DFT results

* Zr3Cu4Ge2 (space group P-62m, no. 189): PBEsol density of states within about 0.2 eV of the Fermi level 0.365 states/eV per atom